Relaxed structures from a DFT study of interstitial Na at the Si core of the basal 90° Shockley partial in SiC (P63mc)

They can include metastable forms and reference structures, such as a clean host or a free molecule. Learned potentials proposed many of the starting structures, and made any amorphous part.

The defect in the dipole's cell (C448NaSi448, net moment 1 μB), relaxed in r2SCAN:
897
Lattice="19.5304 -20.1947 -1.4829 17.7455 20.1947 1.5496 0 0 12.3107" pbc="T T T"
C 7.014 -2.982 -0.081
Si 5.339 -2.255 -0.096
C 19.128 -17.962 -0.008
Si 20.922 -17.34 -0.017
C 15.729 -15.374 0.012
C 20.998 -15.446 0.002
Si 17.493 -14.772 0.01
Si 22.787 -14.825 0.004
C 17.514 -12.888 0.024
C 22.82 -12.921 0.027
Si 15.744 -12.266 0.025
Si 21.047 -12.283 0.027
Si 26.391 -12.315 0.047
C 10.427 -10.419 0.026
C 15.737 -10.39 0.037
C 21.051 -10.39 0.041
Si 13.961 -9.777 0.037
Si 19.271 -9.756 0.043
Si 24.613 -9.753 0.047
C 8.646 -7.956 0.006
Si 10.417 -7.359 0.038
Si 6.936 -4.856 -0.03
Si 28.138 -4.619 0.022
C 33.791 -2.822 0.03
C 28.059 -2.684 -0.037
Si 32.067 -2.197 0.039
Si 26.124 -2.095 0.046
C 26.396 -10.398 0.051
C 13.937 -7.899 0.052
C 19.243 -7.862 0.057
C 24.602 -7.841 0.056
C 29.968 -7.818 0.056
Si 15.691 -7.257 0.059
Si 21.013 -7.232 0.059
Si 26.382 -7.192 0.058
C 10.409 -5.51 0.062
C 15.637 -5.374 0.08
C 20.954 -5.341 0.072
C 26.351 -5.279 0.06
C 31.802 -5.287 0.06
Si 12.135 -4.819 0.083
Si 17.383 -4.726 0.08
Si 22.72 -4.697 0.072
C 12.08 -2.934 0.128
C 17.266 -2.834 0.098
C 22.598 -2.803 0.086
Si 15.473 -2.218 0.114
Si 20.773 -2.187 0.09
C 15.246 -0.333 0.14
C 20.558 -0.304 0.102
C 25.726 -0.247 0.116
C 32.242 -0.218 0.054
Si 18.756 0.323 0.106
Si 23.98 0.359 0.1
Si 10.319 -2.409 0.156
Si 13.423 0.28 0.191
Na 30.196 -0.894 0.363
C 9.896 -0.575 0.453
C 8.311 -0.56 1.105
Si 7.891 -2.394 1.445
C 2.944 -0.318 1.429
C 28.347 -0.223 1.437
Si 4.769 0.293 1.376
C 4.949 2.184 1.44
Si 6.786 2.768 1.444
Si 18.281 -17.318 1.539
C 23.667 -15.47 1.54
C 18.35 -15.428 1.547
Si 20.128 -14.805 1.547
Si 7.766 -7.355 1.539
C 7.779 -5.498 1.523
C 4.444 -2.878 1.456
Si 2.723 -2.214 1.464
C 34.92 -0.281 1.544
Si 36.717 0.341 1.534
Si 28.179 2.995 1.532
C 6.827 4.677 1.498
Si 10.428 10.441 1.547
C 15.8 12.312 1.54
C 21.1 12.28 1.537
Si 17.586 12.932 1.535
Si 22.872 12.883 1.537
Si 12.235 12.989 1.545
C 17.647 14.826 1.519
C 22.91 14.76 1.516
Si 14.109 15.474 1.527
Si 19.44 15.451 1.511
C 19.564 17.349 1.483
Si 17.825 17.999 1.493
Si 14.854 -14.75 1.553
C 14.865 -12.876 1.564
C 20.16 -12.907 1.563
C 25.492 -12.946 1.579
Si 13.093 -12.269 1.563
Si 18.392 -12.272 1.567
Si 23.715 -12.297 1.571
C 13.087 -10.404 1.573
C 18.389 -10.387 1.58
C 23.722 -10.393 1.583
Si 11.311 -9.808 1.568
Si 16.613 -9.76 1.581
Si 21.939 -9.756 1.583
Si 27.288 -9.75 1.593
C 11.299 -7.947 1.577
C 16.582 -7.872 1.596
C 21.917 -7.854 1.596
C 27.286 -7.823 1.596
Si 13.049 -7.298 1.593
Si 18.345 -7.241 1.599
Si 23.694 -7.217 1.598
Si 29.07 -7.171 1.594
C 13.014 -5.425 1.617
C 18.284 -5.355 1.615
C 23.646 -5.318 1.609
C 29.063 -5.23 1.588
Si 9.541 -4.92 1.602
Si 14.745 -4.751 1.623
Si 20.041 -4.714 1.615
Si 25.423 -4.661 1.611
Si 30.885 -4.613 1.595
C 19.918 -2.823 1.628
C 25.321 -2.756 1.631
C 30.94 -2.679 1.59
Si 18.112 -2.201 1.636
Si 23.456 -2.16 1.63
Si 34.702 -2.174 1.573
Si 28.697 -2.12 1.623
C 17.905 -0.316 1.647
Si 21.402 0.335 1.645
Si 26.591 0.405 1.642
C 10.511 2.086 1.648
C 15.933 2.203 1.639
C 21.244 2.227 1.618
C 26.47 2.298 1.584
C 31.681 2.424 1.556
Si 12.303 2.771 1.643
Si 17.696 2.838 1.623
Si 22.985 2.869 1.609
Si 33.437 2.954 1.552
C 12.237 4.675 1.601
C 17.612 4.727 1.598
C 22.921 4.754 1.59
C 28.184 4.849 1.551
Si 8.631 5.288 1.562
Si 14.02 5.334 1.597
Si 19.378 5.364 1.591
Si 24.668 5.416 1.582
Si 29.95 5.455 1.558
C 8.639 7.221 1.556
C 13.991 7.243 1.576
C 19.338 7.257 1.574
C 24.644 7.289 1.572
C 29.955 7.322 1.57
Si 12.205 7.867 1.57
Si 17.558 7.88 1.573
Si 22.87 7.887 1.571
Si 28.179 7.917 1.568
C 12.205 9.783 1.555
C 17.55 9.772 1.557
C 22.857 9.76 1.559
Si 15.776 10.409 1.554
Si 21.09 10.393 1.554
Si 26.396 10.375 1.565
C 9.557 -3.09 1.666
C 14.644 -2.859 1.651
Si 12.863 -2.26 1.676
C 23.201 -0.284 1.662
Si 16.097 0.31 1.668
Si 31.587 0.598 1.725
C 12.573 -0.377 1.758
Si 10.704 0.185 1.891
Si 7.497 0.206 2.753
Si 29.398 0.577 2.756
C 5.627 -0.361 2.886
Si 6.936 -4.856 3.048
C 7.014 -2.982 2.997
Si 5.338 -2.255 2.982
Si 2.092 0.323 2.98
C 7.691 2.105 2.973
C 2.258 2.215 3
C 29.06 2.389 3.039
Si 4.069 2.828 2.988
Si 5.938 5.333 3.039
Si 22.074 15.419 3.047
C 16.915 17.364 3.04
C 19.131 -17.963 3.075
Si 20.923 -17.341 3.064
C 15.705 -15.412 3.087
C 20.998 -15.447 3.082
Si 17.478 -14.792 3.088
Si 22.787 -14.825 3.084
C 17.506 -12.9 3.101
C 22.82 -12.921 3.106
Si 15.742 -12.267 3.106
Si 21.047 -12.284 3.106
Si 26.391 -12.315 3.125
C 10.427 -10.419 3.103
C 15.737 -10.39 3.117
C 21.051 -10.39 3.12
C 26.397 -10.398 3.129
Si 13.961 -9.777 3.116
Si 19.271 -9.757 3.122
Si 24.613 -9.754 3.126
C 8.646 -7.956 3.083
C 13.937 -7.899 3.13
C 19.243 -7.862 3.136
C 24.601 -7.842 3.135
C 29.969 -7.822 3.133
Si 10.417 -7.359 3.116
Si 15.69 -7.257 3.137
Si 21.013 -7.232 3.138
Si 26.381 -7.195 3.138
C 10.409 -5.51 3.14
C 26.35 -5.285 3.149
C 31.802 -5.298 3.116
C 33.744 -2.804 3.097
Si 31.972 -2.119 3.108
C 32.389 -0.246 3.145
Si 34.133 0.363 3.108
C 23.877 2.251 3.146
C 34.251 2.259 3.091
Si 9.548 2.693 3.14
Si 25.597 2.923 3.129
Si 30.806 3.014 3.094
C 9.531 4.628 3.119
C 14.934 4.712 3.141
C 20.273 4.736 3.132
C 25.558 4.798 3.11
C 30.829 4.861 3.104
Si 11.322 5.299 3.131
Si 16.708 5.355 3.134
Si 22.031 5.376 3.125
Si 27.307 5.451 3.095
C 11.312 7.223 3.11
C 16.67 7.254 3.114
C 21.995 7.262 3.111
C 27.297 7.315 3.104
Si 9.532 7.867 3.096
Si 14.884 7.875 3.112
Si 20.22 7.881 3.11
Si 25.522 7.903 3.107
C 9.535 9.791 3.085
C 14.881 9.776 3.096
C 20.207 9.765 3.096
C 25.511 9.766 3.103
Si 13.103 10.422 3.091
Si 18.439 10.403 3.093
Si 23.738 10.38 3.096
C 13.124 12.337 3.079
C 18.458 12.299 3.076
C 23.739 12.254 3.08
Si 14.921 12.945 3.078
Si 20.236 12.916 3.073
C 14.98 14.841 3.066
C 20.292 14.806 3.053
Si 16.786 15.466 3.057
C 15.636 -5.374 3.158
C 20.953 -5.342 3.151
Si 12.134 -4.82 3.16
Si 17.382 -4.727 3.158
Si 22.72 -4.697 3.153
Si 28.138 -4.634 3.154
C 12.08 -2.934 3.205
C 17.265 -2.835 3.175
C 22.596 -2.806 3.167
C 28.04 -2.707 3.209
Si 10.318 -2.409 3.233
Si 15.472 -2.218 3.191
Si 20.773 -2.189 3.168
Si 26.157 -2.101 3.207
C 15.245 -0.333 3.217
C 20.555 -0.307 3.177
Si 18.755 0.322 3.181
Si 24.066 0.365 3.199
C 13.242 2.172 3.194
C 18.599 2.216 3.163
Si 15.016 2.82 3.174
Si 20.352 2.85 3.153
C 25.911 -0.226 3.252
Si 13.422 0.279 3.269
C 9.896 -0.575 3.53
C 8.311 -0.56 4.183
C 29.703 -0.205 4.446
C 4.444 -2.878 4.534
Si 7.891 -2.394 4.522
Si 2.724 -2.214 4.543
C 2.945 -0.318 4.51
Si 4.77 0.293 4.455
C 4.949 2.184 4.518
Si 6.786 2.768 4.522
Si 18.264 -17.327 4.614
C 23.667 -15.471 4.618
C 18.341 -15.436 4.624
Si 14.84 -14.771 4.628
Si 20.122 -14.809 4.624
C 14.861 -12.889 4.64
C 20.156 -12.911 4.641
Si 13.093 -12.269 4.641
Si 18.388 -12.279 4.644
Si 23.716 -12.296 4.649
Si 11.311 -9.809 4.645
Si 7.766 -7.355 4.616
C 7.779 -5.498 4.601
C 31.003 -2.759 4.647
Si 34.687 -2.178 4.638
Si 29.212 -2.049 4.616
C 34.944 -0.286 4.644
Si 36.727 0.338 4.625
Si 31.486 0.389 4.63
C 31.615 2.289 4.618
Si 33.389 2.895 4.628
Si 28.19 2.988 4.604
C 6.827 4.677 4.576
C 28.191 4.849 4.621
Si 8.631 5.288 4.64
Si 24.671 5.411 4.649
Si 29.951 5.462 4.643
C 8.639 7.221 4.634
C 24.646 7.286 4.643
Si 12.205 7.867 4.647
Si 22.872 7.886 4.646
Si 28.179 7.918 4.645
C 12.205 9.782 4.631
C 17.55 9.772 4.635
C 22.857 9.76 4.636
Si 10.428 10.44 4.623
Si 15.776 10.409 4.632
Si 21.09 10.392 4.632
Si 26.396 10.375 4.641
C 15.8 12.311 4.617
C 21.1 12.28 4.615
Si 17.586 12.931 4.613
Si 22.872 12.883 4.615
Si 12.236 12.986 4.612
C 17.648 14.824 4.597
C 22.91 14.76 4.594
Si 14.098 15.493 4.598
Si 19.441 15.451 4.589
C 19.567 17.348 4.562
Si 17.829 17.998 4.573
C 18.031 19.895 4.555
C 25.492 -12.946 4.658
C 13.088 -10.404 4.651
C 18.388 -10.391 4.657
C 23.723 -10.392 4.662
Si 16.612 -9.761 4.659
Si 21.939 -9.756 4.662
Si 27.289 -9.75 4.672
C 11.299 -7.947 4.655
C 16.582 -7.873 4.674
C 21.918 -7.854 4.674
C 27.29 -7.824 4.675
Si 13.049 -7.298 4.671
Si 18.344 -7.241 4.677
Si 23.695 -7.216 4.676
Si 29.077 -7.18 4.676
C 13.013 -5.425 4.695
C 18.283 -5.355 4.693
C 23.645 -5.319 4.689
C 29.089 -5.252 4.672
Si 9.541 -4.92 4.68
Si 14.745 -4.751 4.701
Si 20.04 -4.715 4.693
Si 25.419 -4.656 4.695
Si 30.924 -4.658 4.662
C 9.557 -3.09 4.744
C 14.644 -2.859 4.729
C 19.916 -2.823 4.705
C 25.299 -2.76 4.724
Si 18.111 -2.201 4.713
Si 23.452 -2.161 4.712
C 17.904 -0.316 4.722
C 23.208 -0.284 4.718
Si 16.096 0.31 4.745
Si 21.408 0.335 4.707
C 10.511 2.085 4.726
C 15.932 2.203 4.715
C 21.247 2.227 4.69
C 26.451 2.368 4.677
Si 12.303 2.771 4.721
Si 17.695 2.838 4.699
Si 22.991 2.869 4.683
C 12.237 4.674 4.679
C 17.612 4.727 4.675
C 22.923 4.754 4.662
Si 14.02 5.334 4.675
Si 19.378 5.364 4.668
C 13.992 7.243 4.654
C 19.338 7.257 4.651
C 29.955 7.327 4.652
Si 17.558 7.88 4.65
Si 12.862 -2.26 4.753
C 12.572 -0.377 4.835
Si 26.652 0.512 4.877
Si 10.704 0.185 4.968
Si 7.497 0.206 5.831
C 5.627 -0.361 5.965
Si 28.811 0.531 5.967
C 19.119 -17.967 6.15
Si 20.916 -17.343 6.14
Si 6.936 -4.856 6.126
C 7.015 -2.983 6.075
Si 5.339 -2.255 6.06
C 0.29 -0.302 6.092
Si 2.094 0.322 6.062
C 7.691 2.105 6.051
C 2.258 2.214 6.08
C 29.027 2.387 6.131
Si 4.069 2.827 6.067
Si 5.938 5.333 6.117
C 14.976 14.845 6.138
C 20.292 14.805 6.131
Si 22.074 15.419 6.125
Si 16.783 15.466 6.132
C 16.908 17.363 6.114
C 15.698 -15.42 6.165
C 20.994 -15.45 6.159
Si 17.471 -14.797 6.165
Si 22.785 -14.826 6.161
C 17.503 -12.905 6.179
C 22.818 -12.922 6.183
Si 15.739 -12.273 6.181
Si 21.045 -12.285 6.183
Si 26.391 -12.315 6.203
C 10.428 -10.42 6.18
C 15.736 -10.394 6.194
C 21.05 -10.391 6.197
C 26.398 -10.398 6.207
Si 13.961 -9.777 6.193
Si 19.27 -9.759 6.199
Si 24.617 -9.749 6.203
C 8.646 -7.957 6.161
C 13.937 -7.9 6.208
C 19.243 -7.864 6.213
C 24.61 -7.832 6.212
C 29.972 -7.829 6.213
Si 10.417 -7.36 6.194
Si 15.69 -7.257 6.215
Si 21.013 -7.232 6.215
Si 26.393 -7.179 6.214
C 10.409 -5.511 6.217
C 15.636 -5.374 6.235
C 20.953 -5.342 6.228
C 26.374 -5.257 6.221
C 31.812 -5.315 6.201
Si 12.134 -4.82 6.238
Si 17.381 -4.727 6.235
Si 22.718 -4.696 6.23
Si 28.172 -4.571 6.199
C 22.59 -2.805 6.244
C 33.745 -2.809 6.178
C 28.168 -2.589 6.174
Si 20.77 -2.188 6.244
Si 26.193 -2.064 6.248
Si 31.976 -2.146 6.182
C 20.557 -0.305 6.246
C 32.284 -0.262 6.165
Si 34.072 0.355 6.165
C 18.598 2.216 6.238
C 34.227 2.246 6.166
C 23.864 2.255 6.223
Si 9.548 2.693 6.218
Si 20.352 2.849 6.226
Si 30.777 2.945 6.159
Si 25.576 2.954 6.211
C 9.531 4.628 6.197
C 14.934 4.712 6.218
C 20.274 4.736 6.207
C 25.549 4.821 6.191
C 30.821 4.82 6.174
Si 11.323 5.299 6.209
Si 16.708 5.355 6.211
Si 22.031 5.377 6.2
Si 27.306 5.451 6.167
C 11.312 7.223 6.188
C 16.67 7.254 6.192
C 21.996 7.263 6.187
C 27.297 7.317 6.179
Si 9.532 7.866 6.173
Si 14.885 7.875 6.19
Si 20.22 7.881 6.187
Si 25.521 7.903 6.181
C 9.536 9.789 6.163
C 14.881 9.776 6.173
C 20.207 9.765 6.173
C 25.511 9.766 6.179
Si 13.104 10.421 6.167
Si 18.439 10.403 6.17
Si 23.738 10.38 6.173
C 13.123 12.337 6.153
C 18.458 12.299 6.154
C 23.739 12.254 6.158
Si 14.919 12.948 6.152
Si 20.236 12.916 6.151
C 12.08 -2.934 6.283
C 17.264 -2.835 6.252
Si 10.319 -2.409 6.311
Si 15.472 -2.218 6.268
C 15.245 -0.333 6.294
C 25.778 -0.229 6.337
Si 13.422 0.28 6.346
Si 18.756 0.323 6.254
Si 24.02 0.361 6.274
C 13.242 2.172 6.271
Si 15.016 2.82 6.251
C 9.897 -0.575 6.608
C 8.311 -0.56 7.261
C 29.659 -0.194 7.546
Si 4.77 0.292 7.534
C 4.444 -2.878 7.611
Si 7.892 -2.394 7.6
Si 2.723 -2.214 7.62
C 2.945 -0.319 7.59
C 4.949 2.183 7.596
Si 6.786 2.768 7.6
C 19.564 17.348 7.639
Si 17.823 17.997 7.649
Si 18.259 -17.328 7.689
C 23.666 -15.471 7.695
C 18.338 -15.437 7.702
Si 14.839 -14.772 7.704
Si 20.119 -14.81 7.7
C 14.86 -12.89 7.717
C 20.155 -12.912 7.718
C 25.492 -12.946 7.735
Si 13.093 -12.271 7.716
Si 18.386 -12.28 7.72
Si 23.716 -12.295 7.726
C 13.087 -10.405 7.728
C 18.387 -10.392 7.734
C 23.724 -10.39 7.738
Si 11.311 -9.81 7.723
Si 16.612 -9.762 7.735
Si 21.94 -9.755 7.738
Si 27.29 -9.748 7.748
C 11.298 -7.948 7.733
Si 7.766 -7.355 7.694
Si 13.049 -7.299 7.748
Si 29.076 -7.172 7.746
C 7.779 -5.499 7.679
C 29.088 -5.237 7.737
Si 30.922 -4.657 7.738
C 31.003 -2.759 7.725
Si 34.679 -2.181 7.714
Si 29.21 -2.035 7.677
C 34.9 -0.288 7.708
Si 36.702 0.336 7.695
Si 31.423 0.39 7.669
C 31.601 2.279 7.696
Si 33.372 2.887 7.703
Si 28.166 3.006 7.68
C 6.827 4.676 7.654
C 22.919 4.758 7.74
C 28.184 4.862 7.702
Si 8.632 5.288 7.718
Si 19.379 5.364 7.745
Si 24.663 5.428 7.727
Si 29.951 5.45 7.712
C 8.639 7.22 7.712
C 13.992 7.242 7.731
C 19.339 7.257 7.729
C 24.642 7.298 7.722
C 29.956 7.32 7.726
Si 12.206 7.867 7.725
Si 17.559 7.88 7.728
Si 22.869 7.89 7.724
Si 28.18 7.916 7.72
C 12.207 9.781 7.709
C 17.55 9.772 7.712
C 22.855 9.763 7.714
Si 10.43 10.437 7.702
Si 15.776 10.409 7.709
Si 21.089 10.394 7.709
Si 26.396 10.374 7.719
C 15.799 12.313 7.694
C 21.099 12.281 7.693
Si 17.585 12.932 7.69
Si 22.872 12.883 7.692
Si 12.24 12.976 7.694
C 17.646 14.825 7.674
C 22.91 14.76 7.671
Si 14.101 15.488 7.677
Si 19.439 15.45 7.666
C 16.582 -7.874 7.751
C 21.92 -7.852 7.751
C 27.292 -7.82 7.751
Si 18.344 -7.242 7.754
Si 23.698 -7.212 7.753
C 13.013 -5.425 7.773
C 18.282 -5.355 7.77
C 23.651 -5.314 7.763
Si 9.541 -4.92 7.758
Si 14.745 -4.751 7.779
Si 20.039 -4.714 7.769
Si 25.429 -4.648 7.762
C 9.558 -3.09 7.822
C 14.644 -2.859 7.807
C 19.913 -2.822 7.781
C 25.324 -2.755 7.775
Si 12.863 -2.26 7.831
Si 18.11 -2.2 7.79
Si 23.457 -2.156 7.778
C 17.904 -0.315 7.798
C 23.171 -0.284 7.796
Si 16.096 0.31 7.821
Si 21.39 0.336 7.787
C 10.511 2.085 7.803
C 15.932 2.204 7.793
C 21.238 2.229 7.767
C 26.428 2.386 7.751
Si 12.303 2.771 7.798
Si 17.696 2.838 7.776
Si 22.979 2.873 7.756
C 12.238 4.674 7.756
C 17.613 4.727 7.753
Si 14.021 5.333 7.753
C 12.573 -0.377 7.913
Si 26.636 0.519 7.884
Si 10.704 0.185 8.046
Si 7.498 0.206 8.908
C 5.628 -0.361 9.042
Si 28.791 0.537 9.039
Si 5.339 -2.255 9.137
Si 2.086 0.322 9.137
C 7.692 2.105 9.128
Si 4.068 2.826 9.143
C 19.121 -17.965 9.224
Si 20.917 -17.343 9.215
C 15.699 -15.416 9.243
C 20.995 -15.449 9.235
Si 17.473 -14.794 9.243
Si 22.786 -14.826 9.237
C 8.646 -7.956 9.239
Si 6.936 -4.856 9.203
C 7.014 -2.983 9.152
C 28.143 -2.612 9.223
C 32.247 -0.256 9.23
Si 34.047 0.357 9.238
C 2.255 2.214 9.155
C 34.218 2.245 9.243
C 29.013 2.395 9.211
Si 30.767 2.947 9.229
Si 5.937 5.332 9.194
Si 27.299 5.465 9.242
C 9.536 9.788 9.241
Si 13.105 10.419 9.247
Si 18.438 10.403 9.248
C 13.126 12.333 9.235
C 18.457 12.299 9.232
C 23.738 12.255 9.236
Si 14.92 12.947 9.231
Si 20.235 12.916 9.228
C 14.976 14.845 9.219
C 20.291 14.805 9.209
Si 22.073 15.419 9.202
Si 16.782 15.467 9.211
C 16.903 17.365 9.193
C 17.504 -12.902 9.258
C 22.819 -12.921 9.259
Si 15.739 -12.271 9.258
Si 21.046 -12.284 9.258
Si 26.391 -12.315 9.28
C 10.427 -10.42 9.259
C 15.736 -10.393 9.271
C 21.051 -10.39 9.273
C 26.398 -10.397 9.284
Si 13.961 -9.778 9.27
Si 19.271 -9.757 9.274
Si 24.616 -9.75 9.28
C 13.937 -7.9 9.285
C 19.243 -7.862 9.289
C 24.608 -7.834 9.29
C 29.971 -7.826 9.287
Si 10.417 -7.36 9.271
Si 15.69 -7.257 9.292
Si 21.013 -7.232 9.291
Si 26.391 -7.183 9.29
C 10.409 -5.511 9.295
C 15.636 -5.374 9.313
C 20.952 -5.342 9.304
C 26.37 -5.263 9.295
C 31.81 -5.311 9.282
Si 12.135 -4.82 9.315
Si 17.382 -4.726 9.313
Si 22.718 -4.696 9.303
Si 28.164 -4.587 9.265
C 17.266 -2.834 9.33
C 22.589 -2.805 9.312
C 33.741 -2.806 9.261
Si 15.473 -2.217 9.347
Si 20.768 -2.186 9.318
Si 26.176 -2.072 9.307
Si 31.969 -2.141 9.255
C 20.544 -0.304 9.326
Si 18.75 0.323 9.334
Si 23.998 0.363 9.333
C 13.243 2.172 9.349
C 18.596 2.216 9.317
C 23.85 2.258 9.298
Si 9.548 2.693 9.296
Si 15.016 2.82 9.329
Si 20.349 2.851 9.306
Si 25.552 2.977 9.271
C 9.532 4.628 9.274
C 14.935 4.712 9.296
C 20.273 4.737 9.287
C 25.54 4.837 9.266
C 30.819 4.82 9.25
Si 11.323 5.299 9.287
Si 16.709 5.354 9.289
Si 22.031 5.378 9.279
C 11.312 7.223 9.266
C 16.671 7.253 9.27
C 21.996 7.265 9.266
C 27.295 7.325 9.257
Si 9.532 7.866 9.251
Si 14.885 7.875 9.267
Si 20.22 7.881 9.265
Si 25.519 7.905 9.262
C 14.882 9.775 9.251
C 20.207 9.766 9.251
C 25.509 9.767 9.259
Si 23.737 10.381 9.251
C 12.081 -2.934 9.361
Si 10.319 -2.409 9.389
C 15.247 -0.332 9.372
C 25.77 -0.232 9.376
Si 13.423 0.28 9.424
C 9.897 -0.575 9.686
C 8.312 -0.56 10.338
Si 4.769 0.292 10.609
C 4.443 -2.878 10.688
Si 7.892 -2.394 10.678
Si 2.722 -2.214 10.697
Si 29.154 -2.086 10.707
C 2.944 -0.318 10.663
C 29.6 -0.191 10.651
Si 31.422 0.418 10.742
C 4.949 2.183 10.673
Si 6.786 2.768 10.677
Si 28.152 3.036 10.741
C 6.827 4.676 10.731
C 22.91 14.76 10.749
Si 19.439 15.451 10.743
C 19.563 17.349 10.716
Si 17.823 17.998 10.724
C 18.019 19.894 10.714
Si 18.273 -17.32 10.765
C 23.666 -15.47 10.772
C 18.346 -15.43 10.779
Si 14.843 -14.764 10.784
Si 20.125 -14.806 10.777
C 14.86 -12.885 10.795
C 20.159 -12.908 10.795
C 25.492 -12.945 10.812
Si 13.092 -12.269 10.794
Si 18.391 -12.273 10.796
Si 23.715 -12.296 10.803
C 13.087 -10.404 10.806
C 18.389 -10.387 10.81
C 23.723 -10.392 10.815
Si 11.311 -9.809 10.801
Si 16.612 -9.76 10.812
Si 21.939 -9.756 10.815
Si 27.289 -9.749 10.826
C 11.298 -7.947 10.811
C 16.582 -7.872 10.828
C 21.917 -7.854 10.828
C 27.29 -7.822 10.829
Si 7.766 -7.355 10.772
Si 13.049 -7.298 10.826
Si 18.345 -7.241 10.831
Si 23.694 -7.216 10.83
Si 29.075 -7.176 10.821
C 7.779 -5.499 10.756
C 18.284 -5.354 10.848
C 23.643 -5.321 10.839
C 29.085 -5.244 10.809
Si 9.541 -4.92 10.835
Si 20.041 -4.713 10.847
Si 25.417 -4.661 10.833
Si 30.918 -4.655 10.818
C 25.293 -2.769 10.83
C 30.999 -2.744 10.816
Si 23.442 -2.158 10.847
Si 34.692 -2.176 10.783
C 34.883 -0.282 10.786
Si 36.696 0.34 10.772
C 21.237 2.229 10.848
C 31.599 2.29 10.773
C 26.401 2.418 10.807
Si 22.979 2.873 10.838
Si 33.377 2.894 10.781
C 12.238 4.674 10.834
C 17.613 4.727 10.831
C 22.92 4.757 10.821
C 28.179 4.876 10.778
Si 8.631 5.288 10.795
Si 14.021 5.334 10.83
Si 19.379 5.364 10.824
Si 24.666 5.42 10.814
Si 29.951 5.455 10.788
C 8.639 7.221 10.789
C 13.992 7.242 10.809
C 19.339 7.257 10.807
C 24.644 7.293 10.806
C 29.956 7.323 10.803
Si 12.205 7.867 10.803
Si 17.559 7.88 10.806
Si 22.87 7.888 10.804
Si 28.179 7.917 10.8
C 12.207 9.782 10.788
C 17.55 9.772 10.79
C 22.856 9.761 10.792
Si 10.429 10.439 10.778
Si 15.776 10.409 10.787
Si 21.089 10.393 10.787
Si 26.395 10.374 10.797
C 15.799 12.312 10.772
C 21.1 12.281 10.77
Si 17.585 12.932 10.768
Si 22.872 12.883 10.77
Si 12.239 12.978 10.772
C 17.646 14.825 10.752
Si 14.099 15.489 10.756
C 13.014 -5.425 10.85
Si 14.745 -4.751 10.856
C 9.557 -3.09 10.899
C 14.645 -2.859 10.884
C 19.918 -2.821 10.861
Si 12.863 -2.26 10.909
Si 18.112 -2.2 10.869
C 17.906 -0.315 10.88
C 23.162 -0.283 10.868
Si 16.097 0.31 10.901
Si 21.383 0.337 10.864
Si 26.511 0.556 10.909
C 10.511 2.086 10.881
C 15.933 2.204 10.872
Si 12.303 2.771 10.876
Si 17.696 2.838 10.856
C 12.573 -0.377 10.991
Si 10.705 0.185 11.124
Si 7.497 0.206 11.986
Si 28.534 0.636 11.965
C 5.627 -0.361 12.119
Si 2.09 0.323 12.211
C 7.691 2.105 12.205
C 2.256 2.215 12.231
Si 4.068 2.827 12.22
Si 34.057 0.377 12.333
C 34.236 2.263 12.32
C 29.009 2.395 12.282
Si 30.781 2.952 12.312
C 30.816 4.823 12.327
Si 5.937 5.333 12.271
Si 27.302 5.456 12.331
C 11.312 7.223 12.343
C 16.67 7.254 12.348
C 21.996 7.263 12.345
C 27.296 7.319 12.339
Si 9.532 7.867 12.329
Si 14.884 7.876 12.345
Si 20.22 7.881 12.343
Si 25.52 7.904 12.342
C 9.536 9.791 12.318
C 14.88 9.777 12.329
C 20.207 9.765 12.329
C 25.511 9.766 12.337
Si 13.103 10.423 12.326
Si 18.439 10.403 12.326
Si 23.738 10.38 12.329
C 13.122 12.34 12.317
C 18.458 12.299 12.31
C 23.739 12.254 12.313
Si 14.92 12.945 12.309
Si 20.236 12.916 12.306
C 14.977 14.842 12.296
C 20.292 14.806 12.286
Si 22.073 15.419 12.28
Si 16.783 15.467 12.288
C 16.909 17.366 12.268
C 13.243 2.172 12.427
C 18.598 2.216 12.397
C 23.856 2.254 12.382
Si 9.548 2.693 12.373
Si 15.016 2.82 12.407
Si 20.351 2.849 12.387
Si 25.572 2.946 12.37
C 9.531 4.628 12.352
C 14.934 4.712 12.374
C 20.274 4.736 12.366
C 25.549 4.814 12.359
Si 11.322 5.299 12.364
Si 16.708 5.355 12.367
Si 22.031 5.376 12.359
C 18.026 19.895 13.784
